DFT results

DFT (r2SCAN) gives an O atom (bonded to 3 Ga and 1 Zn; 3.98 Å from the defect) at an O vacancy holding two H (charge 0; as two H on metals; the missing O was bonded to 3 Ga; nearest metals Ga at 1.7 Å, Ga at 1.9 Å, Ga at 2.3 Å, Ga at 3.3 Å and Ga at 3.4 Å) in amorphous Ga-Zn-O with Ga:Zn = 5:1 (remark: such values missed their lab check; a learned potential made the glass) a ¹⁷O C_Q of -3.24 MHz and an EFG asymmetry parameter η of 0.65.